fluorinated monoclinic HfO2(-111), with 18.3 F per nm², C atom (bonded to 3 H and N; C-N 1.46 Å; one of 2 alike) of intact adsorbed Hf(NEtMe)4, coverage 0.76 per nm² / r2SCAN ΔSCF on r2SCAN+rVV10 geometries (remark: its lab check passed, but had no case like this; the surface is metastable, as it has a lower form; a bond of the surface opens) / C 1s core ionization energy (relative to the vacuum level of the surface with no adsorbate, calibrated using one experimental peak): 291.16 eV